Computed values

Fe2IrAl3 (P4/mmm), (110) surface, 6.2 Å film by DFT-r2SCAN (remark: doubtful) → surface formation energy 1.80 J/m²
Ag3Te2 (P-421m), (001) surface, 5.1 Å film by PET-OMAD-S (machine-learned potential) → surface formation energy 0.23 J/m²